Compound  Space group  Functional  Volume [Å³ per atom]
W2CSi  R-3m  DFT-PBE  12.9